Calculated properties

calcium magnesium arsenide CaMg2As2 (space group P-3m1); r²SCAN; avg. Bader charge (Ca) 1.46 e; avg. Bader charge (Mg) 1.59 e; avg. Bader charge (As) -2.33 e
C12H6N18ORb2 (space group C2/c); r2SCAN+rVV10; avg. Bader charge (Rb) 0.90 e; avg. Bader charge (C) 1.74 e; avg. Bader charge (O) -1.25 e; avg. Bader charge (N) -1.38 e; avg. Bader charge (H) 0.57 e
ZnGaAl2 intermetallic (space group P4/mmm); r²SCAN; avg. Bader charge (Zn) -0.37 e; avg. Bader charge (Ga) -0.73 e; avg. Bader charge (Al) 0.55 e
La3Ir2Ga4 intermetallic (space group C2/m); r²SCAN; avg. Bader charge (La) 1.39 e; avg. Bader charge (Ir) -1.41 e; avg. Bader charge (Ga) -0.34 e